Within r2SCAN+rVV10, a surface Ir atom (bonded to 9 Ir, and to Cl of the adsorbate; level with the adsorbate-free surface's top heavy atom; one of 3 alike) beside reacted SiHCl3 (split into Cl2Si (on Ir), H (on Ir) and Cl (on Ir)) on bare Ir(111) (coverage 0.98 per nm²) (remark: other products may be lower) is found to have a lower end of the Ir–Ir bond-length range of 2.64 angstrom, a length of the longest iridium–iridium bond of 2.78 angstrom and an Ir(surface)-Cl(adsorbate) bond distance of 2.49 angstrom.